DFT results

cubic MgZrPtPd in F-43m
functional: EAM (force field)
lowest optical phonon frequency at Γ (imaginary shown as negative): 112.5 1/cm

monoclinic Y3FeAg in P21/m
functional: DFT (PBEsol)
lowest optical phonon frequency at Γ (imaginary shown as negative): 39.76 1/cm

trigonal ordered ZrNi2In0.5Ga0.5 in P-3m1
functional: DFT (PBEsol)
lowest optical phonon frequency at Γ (imaginary shown as negative): 99.39 1/cm

monoclinic RhAsP in P21
functional: DFT (PBEsol)
lowest optical phonon frequency at Γ (imaginary shown as negative): 115.9 1/cm

orthorhombic CaYIr2Ga in Imm2
functional: DFT (PBEsol)
lowest optical phonon frequency at Γ (imaginary shown as negative): 90.19 1/cm

La3AuAl3Si2 in P-62m
functional: MACE-MPA-0 (machine-learned potential)
lowest optical phonon frequency at Γ (imaginary shown as negative): 52.87 1/cm

monoclinic Hf2TaS4Se2 in C2/m
functional: rVV10
lowest optical phonon frequency at Γ (imaginary shown as negative): 55.26 1/cm

BeHg5Te6 in Cm
functional: DFT (PBEsol)
lowest optical phonon frequency at Γ (imaginary shown as negative): 20.38 1/cm

Zr4TiZn in Cmmm
functional: DFT (PBEsol)
lowest optical phonon frequency at Γ (imaginary shown as negative): 95.90 1/cm

cubic Ba2ZnSn in Fm-3m
functional: MACE-MPA-0+D3(BJ) (machine-learned potential)
lowest optical phonon frequency at Γ (imaginary shown as negative): 62.43 1/cm

tetragonal Fe2PtAu in P4/mmm
functional: DFT (PBEsol)
lowest optical phonon frequency at Γ (imaginary shown as negative): 73.77 1/cm

CaCoSb2 in P4/nmm
functional: PET-OMat-S (machine-learned potential)
lowest optical phonon frequency at Γ (imaginary shown as negative): 27.20 1/cm

Hf5In in P-62m
functional: DFT (PBEsol)
lowest optical phonon frequency at Γ (imaginary shown as negative): 75.56 1/cm

monoclinic NbMoGe4 in C2/m
functional: PET-MAD-S 1.6 (machine-learned potential)
lowest optical phonon frequency at Γ (imaginary shown as negative): 131.2 1/cm

tetragonal RhPt5 in P4/mmm
functional: DFT (PBEsol)
lowest optical phonon frequency at Γ (imaginary shown as negative): 53.66 1/cm

tetragonal TiVAl2 in I4/mmm
functional: DFT (PBEsol)
lowest optical phonon frequency at Γ (imaginary shown as negative): 173.6 1/cm

Ti3AuAl2 in Cmmm
functional: PET-MAD-S 1.6 (machine-learned potential)
lowest optical phonon frequency at Γ (imaginary shown as negative): 130.3 1/cm

tetragonal TiMn2Ga5 in I4/mmm
functional: DFT (PBEsol)
lowest optical phonon frequency at Γ (imaginary shown as negative): 115.5 1/cm

rhombohedral CoNi2Zn in R-3m
functional: DFT (PBEsol)
lowest optical phonon frequency at Γ (imaginary shown as negative): 101.5 1/cm

monoclinic PtPd3Ag2 in P21/m
functional: PET-OMat-S (machine-learned potential)
lowest optical phonon frequency at Γ (imaginary shown as negative): 54.74 1/cm

tetragonal Nb4BSi in P4/mcc
functional: MACE-MPA-0 (machine-learned potential)
lowest optical phonon frequency at Γ (imaginary shown as negative): -80.98 1/cm

tetragonal ordered In0.8Ga0.2P0.8As0.2 in I-4m2
functional: PET-MAD-S 1.6 (machine-learned potential)
lowest optical phonon frequency at Γ (imaginary shown as negative): 49.54 1/cm

orthorhombic SnPtS2Te2 in Imm2
functional: DFT (PBEsol)
lowest optical phonon frequency at Γ (imaginary shown as negative): 46.23 1/cm

Ag2GeTe3 in Cmc21
functional: DFT (PBEsol)
lowest optical phonon frequency at Γ (imaginary shown as negative): 20.53 1/cm